We ran HSE06 on La on Zr's site next to Ti on Zr's site in monoclinic ZrO2 in P21/c (in its lowest form at each charge) (remark: not checked against measurements) and found that its E_f(strained) − E_f(unstrained) for q = -1 at E_F = E_VBM, hydrostatic ΔV/V_0 = -1.5% is 195 meV, its E_f(strained) − E_f(unstrained) for q = -1 at E_F = E_VBM, hydrostatic ΔV/V_0 = +1.5% is -187 meV, its strain-induced shift in formation energy under -2% in-plane biaxial strain on (001), q = -1, E_F = E_VBM is 219 meV, its strain-induced shift in formation energy under +2% in-plane biaxial strain on (001), q = -1, E_F = E_VBM is -236 meV, its ΔE^f (q = -1, E_F = E_v, σ ∥ [100], ε = -1%) is 83 meV and its ΔE^f (q = -1, E_F = E_v, σ ∥ [100], ε = +1%) is -88 meV. We ran r²SCAN+rVV10 on anatase-type TiO2 with Ti-site co-doping by 2 La and 1 W per 8 formula units (most stable configuration found, fully relaxed cell, P1 symmetry) (remark: not checked against measurements; the anatase cell is probably only metastable; the anatase cell is partly reconstructed; another form of the cell is lower in this method) and found that its largest tungsten shift from the ideal position is 0.15 Å. We ran PBEsol ΔSCF on r²SCAN geometries on arsenic-site tellurium neighboring gallium-site zinc (Te_{As}–Zn_{Ga}) in zinc-blende AsGa (charge 0, atom: Te with 3 Ga at 2.65 Å and 1 Zn at 2.68 Å, part of the defect) (remark: such values missed their lab check, which had only other elements; one k-point can split like atoms by about 0.3 eV) and found that its Te 3d core-level binding energy shift relative to substitutional Te on the As site in charge state +1 is -0.40 eV. When oxygen-site chlorine neighboring hydrogen at an interstitial site (Cl_{O}–H_{i}) in cuprite Cu2O (charge 0, atom: Cl with 5 Cu at 2.19 to 2.77 Å, part of the defect) is calculated with r2SCAN, the QTAIM atomic charge of Cl in the ground state is -0.65 e. When Ge(100)-(2×1), with one H on each dimer atom, after replacing 4.7 H per nm² by Br (1.28 nm² cell) is calculated with r²SCAN+rVV10, the mean QTAIM (Bader) atomic charge of added Br bonded to 1 Ge is -0.43 e and the mean bonded Br-Ge interatomic distance, added Br attached to 1 Ge is 2.314 Å. When an isolated pair of neutral La and Pb atoms (lowest electronic state found, positive if the Pb end is positive) is calculated with scalar-relativistic r²SCAN, the permanent dipole moment (PDM) at R = 2.6 Å is -5.35 D. When the etch step (*N)SiF3 + HF(g) + H2O(g) → *NH + H2O(g) + SiF4(g) (HF breaking the last Si-N back bond, with H2O as the proton's relay; once the site has reacted with 2 HF; the site also has a dative bond) on β-phase Si3N4(0001) with mixed surface termination, 6.0 NH2 plus 6.0 NH per nm² (1.50 nm² supercell) is calculated with RPBE//r²SCAN+rVV10 (remark: r2SCAN+rVV10 missed its lab check on barriers; the reference surface relaxed to a lower form), the activation energy E_a, referenced to the adsorbed state is 1.25 eV, the energy of the TS referenced to the separated reactants is 0.82 eV, the reverse barrier from the adsorbed products is 1.98 eV and the highest overall barrier between any state and a later state, with the desorption step counted is 1.25 eV. When an In atom (bonded to 5 O; to 6 O without the defect; 2.56 Å from the defect) at an O vacancy (charge +2; the missing O was bonded to 4 In; nearest metals In at 2.0 Å, In at 2.3 Å, In at 2.5 Å, In at 2.6 Å and In at 3.1 Å) in a-InGaZnO (In:Ga:Zn = 4:1:1) is calculated with HSE06 on r²SCAN geometries (remark: such values missed their lab check, which had only other elements; a learned potential made the glass; includes a lasting rearrangement of the glass), the C_Q(¹¹⁵In) is 289 MHz.